According to HSE06 ΔSCF on r2SCAN+rVV10 geometries, a surface Si atom (bonded to H and 2 Si, and to O of the adsorbate; 0.3 Å above the adsorbate-free surface's top heavy atom; one of 2 alike) beside reacted RuO4 (split into HO3Ru (with H from the slab, on Si) and O (on Si)) on H-terminated Si(110) (one H per top-layer Si atom) (θ = 0.80 nm⁻²) (remark: its lab check passed, but had no case like this; other products may be lower) has a Si 2p3/2 core ionization energy (relative to the vacuum level of the surface with no adsorbate, calibrated using one experimental peak) of 104.58 eV and a ΔE_B(Si 2p3/2) relative to the substrate line of 0.62 eV.